## the reaction Mo(PhEt)2* → Mo(PhEt)* + PhEt* on Mo(111), PhEt: ethylbenzene
harmonic transition-state theory on RPBE//rev-vdW-DF2 results
remark: an adsorbate's ring lies on the surface, and has nearly left its metal; the reactant is unbound in this method, so this means little
log10 k_fwd (s⁻¹) at 200 °C: 12.1
log10 k_fwd (s⁻¹) at 300 °C: 12.2
log10 k_fwd (s⁻¹) at 400 °C: 12.3

## the reaction Ir(C2H4)2(acac)* → Ir(C2H4)(acac)* + C2H4* on Ir(211) precovered with 7.7 NH per nm², 1.82 nm² cell, acac: acetylacetonate
harmonic transition-state theory on optB88-vdW//rev-vdW-DF2 results
remark: the same calculation in rev-vdW-DF2 missed its lab check on clean surfaces' barriers; the barrier may be far too high, as the path may not begin at the reactant's lowest pose; may be too fast, as any rise to the separated fragments isn't counted
log10 k_fwd (s⁻¹) at 200 °C: 7.1
log10 k_fwd (s⁻¹) at 300 °C: 8.3
log10 k_fwd (s⁻¹) at 400 °C: 9.1

## the reaction (Cp)* → cyclo[CCHCHCHCH]* + H* on Si-terminated hexagonal MoSi2(10-11)
harmonic transition-state theory on RPBE//rev-vdW-DF2 results
log10 k_fwd (s⁻¹) at 200 °C: -2.5
log10 k_fwd (s⁻¹) at 300 °C: 0.1
log10 k_fwd (s⁻¹) at 400 °C: 1.9
common logarithm of the rate constant of the back reaction in s⁻¹ per site, at 300 °C and unit coverages: -2.6

## the reaction Ru(C2H5)Cp(CO)2* → Ru(C2H5)(CO)2* + (Cp)* on Ru(10-15) precovered with 8.9 CO per nm², 1.69 nm² cell
harmonic transition-state theory on rev-vdW-DF2 results
remark: this method missed its lab check on clean surfaces' barriers; the barrier may be far too high, as the path may not begin at the reactant's lowest pose; DFT didn't follow the whole path; may be too fast, as any rise to the separated fragments isn't counted
log10 k_fwd (s⁻¹) at 200 °C: 1.9
log10 k_fwd (s⁻¹) at 300 °C: 3.8
log10 k_fwd (s⁻¹) at 400 °C: 5.2

## reaction Co(tmeda)Cl2* → Co(tmeda)Cl* + Cl* on Si-terminated CoSi2(111) precovered with 2.7 N(CH3)2 per nm², 1.49 nm² cell, tmeda: tetramethylethylenediamine
harmonic transition-state theory on optB88-vdW//rev-vdW-DF2 results
remark: the same calculation in rev-vdW-DF2 missed its lab check on clean surfaces' barriers; a bond is so stretched that an adsorbate may be little more than its pieces; includes a transfer of charge that depends on the cell, and is probably overstated; only an estimate, as no saddle converged; may be too fast, as any rise to the separated fragments isn't counted
log10 k_fwd (s⁻¹) at 200 °C: 11.1
log10 k_fwd (s⁻¹) at 300 °C: 11.2
log10 k_fwd (s⁻¹) at 400 °C: 11.3

## the reaction CHOH* → COH* + H* on Rh(100)
harmonic transition-state theory on r2SCAN+rVV10//rev-vdW-DF2 results
remark: the same calculation in rev-vdW-DF2 missed its lab check on barriers
log10 k_fwd (s⁻¹) at 200 °C: 12.7
log10 k_fwd (s⁻¹) at 300 °C: 12.7
log10 k_fwd (s⁻¹) at 400 °C: 12.8
common logarithm of the rate constant of the back reaction in s⁻¹ per site, at 300 °C and unit coverages: 3.4

## the reaction SiIOCH(CH2N(CH3)2)(CH3)* → SiOCH(CH2N(CH3)2)(CH3)* + I* on Ni/Si-terminated NiSi(010) (axes b < a < c)
harmonic transition-state theory on optB88-vdW//rev-vdW-DF2 results
remark: the same calculation in rev-vdW-DF2 missed its lab check on barriers
log10 k_fwd (s⁻¹) at 200 °C: 10.2
log10 k_fwd (s⁻¹) at 300 °C: 10.6
log10 k_fwd (s⁻¹) at 400 °C: 11.0
common logarithm of the rate constant of the back reaction in s⁻¹ per site, at 300 °C and unit coverages: 9.3